DFT results

cyclo[CH2CH2CH2CHCH]* → cyclo[CH2CH2CHCHCH]* + H* on the Si-terminated (110) surface of Mo5Si3 by r2SCAN+rVV10//rev-vdW-DF2 (remark: the same calculation in rev-vdW-DF2 missed its lab check) => forward activation barrier from the adsorbed reactant 0.95 eV, transition-state energy referenced to the vapor-phase reactant -0.75 eV
a free-standing (001) film of 6 cation layers cut from monoclinic (P21/c) Hf0.5Zr0.5O2, Hf and Zr in alternate planes, with 2 × (O replaced by 2 F) on each face per 27 Å² cell by r2SCAN+rVV10 (remark: not checked against measurements) => average net cation charge from Bader analysis in cation layer 1 from the surface, mean of both surfaces 2.75 e, average net cation charge from Bader analysis in cation layer 2 from the surface, mean of both surfaces 2.66 e, average net cation charge from Bader analysis in cation layer 3 from the surface, mean of both surfaces 2.66 e
amorphous gallium zinc oxide with an atomic Ga:Zn ratio of 1:1, Zn atom (bonded to 4 O; 3.83 Å from the defect) at an O vacancy (charge 0; the missing O was bonded to 2 Ga and 1 Zn; nearest metals Zn at 1.6 Å, Ga at 1.6 Å, Ga at 2.7 Å, Zn at 3.7 Å and Ga at 3.7 Å) by r2SCAN (remark: such values missed their lab check; a learned potential made the glass; the sign means little, as η is near 1) => ⁶⁷Zn C_Q -19.3 MHz, asymmetry ηQ of the quadrupole coupling tensor 0.99
bare Mo(110) versus amorphous Si3N4 with 4.3 NH2 and 4.3 NH per nm², initial uptake of MoCl5 after the inhibitor N,N-dimethylaniline (100 Pa; a full layer wherever it stays), precursor at 10 Pa by transition-state theory on r2SCAN+rVV10 (no better than guessing on published processes) (remark: this method missed its lab check on sticking probabilities; first steps on ideal surfaces, not a film's selectivity; one patch of a glass that a learned potential made; the slab has a lower form; this approach missed its lab check on selectivity; uptake on Mo(110) may be too high; uptake on Si3N4 may be too high) => orders of magnitude by which uptake on Mo(110) is faster than on Si3N4 at 250 °C 0.0, orders of magnitude by which uptake on Mo(110) is faster than on Si3N4 at 400 °C 0.1, orders of magnitude by which uptake on Mo(110) is faster than on Si3N4 at 550 °C 0.5
MoCl4 adsorbed on Mo(110) already carrying 10.7 H adatoms per square nanometre, 1.12 nm² cell by r2SCAN+rVV10//rev-vdW-DF2 (remark: the same calculation in rev-vdW-DF2 missed its lab check on clean surfaces; it may split as it lands; an adsorbed state may be short-lived) => ΔΔE_ads vs. clean surface (positive = weaker binding) 1.39 eV
adsorbed Al(N(CH3)2)I on Al3Sc(111) with mixed Al/Sc termination by optB88-vdW//rev-vdW-DF2 (remark: the same calculation in rev-vdW-DF2 missed its lab check) => E_f [Al(s)/CH4(g)/NH3(g)/HI(g)/H2(g) references] -1.16 eV
wurtzite Al0.75Sc0.25N alloyed with Ga at 33.3% of the cation sites, stress-free, one quasi-random Al20Ga16Sc12N48 cell by LDA (remark: the same calculation in r2SCAN+rVV10 missed its lab check) => in-plane optical dielectric constant (perpendicular to c) 5.53, high-frequency relative permittivity ε∞ along c 5.74
β-Mo2N(001) surface reaction MoO(NH)Cl(ad) + H(ad) → MoO(NH)(ad) + HCl(ad) (Mo/N termination) by r2SCAN+rVV10//rev-vdW-DF2 (remark: this method puts whole depositions too far uphill) => reaction energy with each species adsorbed separately 1.60 eV
bare monoclinic ZrO2(-111), surface O atom (bonded to 3 Zr; 2.5 Å below the surface's top heavy atom; one of 3 alike) by HSE06 ΔSCF on r2SCAN+rVV10 geometries (remark: its lab check passed, but had no case like this) => O 1s binding energy (referenced to the vacuum level, calibrated to one measured line) 534.97 eV, O 1s core-level shift with respect to the substrate line -0.21 eV
homogeneous gas reaction in which BBr3 and AlH3 swap ligands to yield BHBr2 and AlH2Br by PBE0-D3(BJ)//ωB97X-D3(BJ) (remark: not checked against measurements) => relative enthalpy ΔH of the singlet TS in step 2 of 2 at 298 K (separated reactants as zero) -115.9 kJ/mol
monoclinic hafnia, B(Hf) defect, charge +1, spin 1, about C1 symmetry, nucleus: Hf with 7 O at 2.03 to 2.20 Å, 4.39 Å from the atom with the most spin by PBEsol on HSE06 geometries (remark: a lower, rearranged state exists) => local spin population from Voronoi analysis -0.011 electrons
hydroxylated α-Al2O3(0001), with 15.3 bridging OH per nm², reaction O-H* + Hf(OtBu)4 → O-Hf(OtBu)3* + tBuOH (first ligand exchange), 1.37 nm² cell by RPBE//r2SCAN+rVV10 (remark: r2SCAN+rVV10 missed its lab check on barriers; crowded by its periodic images) => surface reaction barrier from the adsorbed reactant, E_act 0.53 eV, relative energy of the transition state (zero = separated reactants) 2.53 eV, barrier for the back reaction of the adsorbed products 0.56 eV
4H-silicon carbide, V(Si)-H(i), 4H polytype, charge -3, Cs symmetry, local vibrational mode: the highest of 3 found about its light atoms, mainly a stretch of C-H by r2SCAN (remark: further local modes may be missing) => anharmonic fundamental frequency in the independent-mode approximation 2777 cm^-1, anharmonic first-overtone frequency 5390 cm^-1, anharmonic fundamental ν01 after H → D isotopic substitution 2068 cm^-1, hydrogen-to-deuterium ratio of anharmonic vibrational wavenumbers 1.343, relative anharmonic correction to the harmonic frequency -5.3 %
Nb2N in P-31m, interstitial Ag by optB86b-vdW on r2SCAN geometries (remark: not checked against measurements) => solution energy of Ag relative to bulk Ag 6.58 eV
PCl3 adsorbed on bare Ge(100), with buckled dimers (p(2×2)), coverage 0.78 per nm², intact by ωB97M-V//r2SCAN+rVV10 (remark: the same calculation in r2SCAN+rVV10 missed its lab check; at best metastable, as a reacted form is lower in r2SCAN+rVV10) => adsorption energy (negative if bound) -0.87 eV
rock-salt MgO with 2 Be for Mg in 16 formula units, one quasi-random cell, (001) film at -2% biaxial strain, space group P1 by r2SCAN+rVV10 (remark: not checked against measurements) => average bond length at the Be sites 1.640 angstrom, shortest bond distance involving beryllium 1.601 angstrom, effective number of neighbours coordinating beryllium 3, Δr_max(Be) from the ideal site 0.71 angstrom, average bond length at the Mg sites 2.064 angstrom, shortest bond distance involving magnesium 1.967 angstrom
amorphous In-Ga-Zn oxide (In:Ga:Zn = 2:2:1), O atom (bonded to 2 In and 1 Ga; 3.54 Å from the defect) at interstitial H (charge -1; as H on metal; nearest metals Ga at 1.6 Å, In at 2.7 Å, Zn at 2.8 Å, In at 3.1 Å and Ga at 3.5 Å) by r2SCAN (remark: such values missed their lab check; a learned potential made the glass; usually not the lowest form at this charge; includes a lasting rearrangement of the glass) => ¹⁷O C_Q 4.81 MHz, asymmetry ηQ of the quadrupole coupling tensor 0.15
c-boron nitride, F(i) defect, charge +1, no free-carrier scattering, 1e20 defects/cm³ by PBEsol (partly with r2SCAN force constants) + T-matrix and Boltzmann transport (remark: the same calculation in r2SCAN missed its lab check on dopants that give free carriers; the defect's scattering is probably a little low; from a small supercell, whose images affect the defect strongly) => mean phonon scattering rate at 3 THz due solely to defect-induced IFC changes 0.055 ns⁻¹, mean phonon scattering rate at 4 THz due solely to defect-induced IFC changes 0.19 ns⁻¹, mean phonon scattering rate at 6 THz due solely to defect-induced IFC changes 1.3 ns⁻¹, mean phonon scattering rate at 8 THz due solely to defect-induced IFC changes 7.3 ns⁻¹, mean phonon scattering rate at 12 THz due solely to defect-induced IFC changes 90 ns⁻¹, mean phonon scattering rate at 16 THz due solely to defect-induced IFC changes 89 ns⁻¹
zinc-blende AlP in F-43m, Ta on Al's site by r2SCAN => nearest-neighbour Ta–P distance, charge state +1 2.43 angstrom, off-center distance of the Ta dopant, charge state +1 0.05 angstrom, nearest-neighbour Ta–P distance, charge state 0 2.44 angstrom, off-center distance of the Ta dopant, charge state 0 0.02 angstrom
CH3OH(ads) → CH2OH(ads) + H(ads) on the Ir(211) surface by harmonic transition-state theory on r2SCAN+rVV10//rev-vdW-DF2 (remark: the same calculation in rev-vdW-DF2 missed its lab check on barriers) => log10 kf(200 °C) in s⁻¹ 9.4, log10 kf(300 °C) in s⁻¹ 9.9, log10 kf(400 °C) in s⁻¹ 10.3, log10 of the site-normalized backward rate constant in s⁻¹ at unit coverages, 300 °C 1.8, log10 γ at 300 °C, γ = reaction probability per gas-surface collision 0.0
Si2N2O (disilicon dinitride oxide) in Cmc2_1, orthorhombic, B(Si) defect, charge -1, C1 symmetry, local vibrational mode: the highest of 3, mostly of atoms other than the defect's B, in a phonon gap by PBEsol at r2SCAN's lattice (remark: its lab check passed, but had no case like this) => harm. freq. 844 cm^-1
interstitial molecular H2 in amorphous In-Ga-Zn-O with In:Ga:Zn of 10:1:1, Fermi level at the conduction band minimum, against H2 gas by DD-PBE0 (remark: a learned potential made the glass; not checked against measurements) => site-to-site standard deviation of the formation energy E_f of undissociated H2 beside voids (charge 0) 0.16 eV
wurtzite-structure AlN containing 8.33 at.% zinc and 8.33 at.% titanium relative to total cations, (0001) film at -1% biaxial strain, one quasi-random Al40Zn4Ti4N48 cell by LDA (remark: not checked against measurements) => κ⊥ (static, perpendicular to c, fixed strain) 8.98, static dielectric constant along c at fixed strain 11.57
amorphous In-Ga-Zn oxide (In:Ga:Zn = 5:1:6), In atom (neighbours O at 2.08, 2.09, 2.18, 2.21 and 2.46 Å; nearest metal Zn at 2.99 Å; 2.4 Å from the defect) at an O vacancy (charge +1; the missing O was bonded to 4 In; nearest metals In at 1.7 Å, In at 2.2 Å, In at 2.3 Å, In at 2.4 Å and Zn at 3.7 Å) by LAK on r2SCAN geometries (remark: not checked against measurements; a learned potential made the glass; it may ionize in a larger cell; the isotropic part lacks core polarization; this form is never the stable one in HSE06) => a_iso(¹¹⁵In) 401 MHz, smallest-magnitude principal value of the ¹¹⁵In hyperfine tensor 393 MHz, ¹¹⁵In hyperfine coupling tensor principal component (intermediate in magnitude) 396 MHz, ¹¹⁵In hyperfine coupling tensor principal component (largest in magnitude) 416 MHz
the gas-phase reaction SbCl2(NHMe) → SbCl2 + NHMe by a collision-limit estimate on PBE0-D3(BJ) (remark: not checked against measurements) => log10 of the upper limit to the high-pressure-limit rate constant (s⁻¹) at 200 °C -8.6, log10 of the upper limit to the high-pressure-limit rate constant (s⁻¹) at 300 °C -3.8, log10 of the upper limit to the high-pressure-limit rate constant (s⁻¹) at 400 °C -0.5
first intermediate in the aqueous cleavage of the Si-Ge bond of Si(GeH3)(OH)2-GeH3 (a cluster model of SiGe) by HF with acetic acid, 3 further explicit waters, etchant at 1 mol/L, its parts already together, associative path; at this point: adduct by B3LYP-D4/C-PCM => r(Si–Ge_leaving) 2.396 angstrom, internuclear separation R(Si–F) of the new bond 1.916 angstrom, angle between the newly bound group and the leaving group at the reaction center 85 °
the gas-phase dissociative electron attachment e⁻ + SnFCl → SnCl⁻ + F by B2GP-PLYP-D3(BJ)//ωB97X-D3(BJ) (remark: not checked against measurements) => 0 K thermochemical threshold energy 3.76 eV
a-SiO2 slab with 4.1 surface OH per nm², reaction [C4H9O3P]H* + HfCl4 → [C4H9O3P]HfCl3* + HCl at a full inhibitor layer of butylphosphonic acid (bound by BuPO3H2 + OH* → PC4H10O3* + H2O; 3.4 per nm²), 1.45 nm² cell, gas at 10 Pa by transition-state theory on ωB97M-V//r2SCAN+rVV10 (remark: not checked against measurements; an unconfirmed saddle; one patch of a glass that a learned potential made; the slab has a lower form; with estimated vibrations) => Arrhenius activation energy Ea with the adsorbed state as initial state, T = 250 °C 0.97 eV, log10 of the rate constant from the adsorbed state in s⁻¹ at 250 °C 3.8, log10 of the reactive sticking probability at 250 °C 0.0
perovskite-phase SrTiO3 with Ba occupying 3 of the Sr sites in 4 formula units, lowest arrangement found, (001) film at -1% biaxial strain, space group Pm, pseudocubic axes a ≤ b by PBEsol on r2SCAN+rVV10 geometries (remark: not checked against measurements; functionals give different space groups; for one orientation of the dopants) => avg. Ti Born effective charge (BEC, aa component) 6.94 e, mean Born effective charge Z*bb of Ti 6.94 e, average c-axis Born charge of titanium 5.81 e, avg. O Born effective charge (BEC, aa component) -3.22 e, mean Born effective charge Z*bb of O -3.22 e, average c-axis Born charge of oxygen -2.87 e
CoSi2 (cobalt disilicide), [11-2]-oriented open step edge on the (111) face, fluorite structure, unreconstructed, terrace ending in a whole Si-Co-Si layer, one layer high, from the vicinal (375) surface with terraces 9.4 Å wide, lowest-energy edge termination in PBEsol at midway chemical potentials, whose least coordinated atom is Si with 5 neighbours, with 1 more Si atom per period than the crystal and its terraces would have, for the Co atom with 6 neighbours within 2.76 Å by PBEsol => atomic shift from the bulk-truncated position perpendicular to the vicinal plane (positive toward the vacuum) -0.06 angstrom, mean signed deviation of bond lengths from their bulk values -1.6 %, centroid of the occupied d-projected DOS with respect to EF -2.08 eV
H-terminated Si0.5Ge0.5(100)-(2×1) surface with one H per dimer atom, etch step (*Ge)GeF3 + HF(g) + H2O(g) → *GeH + GeF4(g) + H2O(g) (HF breaking the last Ge-Ge back bond, with H2O as the proton's relay; once the site has reacted with 2 HF), 1.22 nm² cell by r2SCAN+rVV10 (remark: one random arrangement of the alloy) => lower bound on the imaginary-mode wavenumber of the transition state 1032 cm^-1
gaseous BiMe2F by PBE0-D3(BJ) => dipole moment 3.34 D, HOMO level -7.18 eV, calculated E_LUMO − E_HOMO 6.03 eV, E_ZPVE 191.7 kJ/mol, S°_298 362 J/(mol K), strongest infrared absorption peak, harmonic wavenumber 539 cm^-1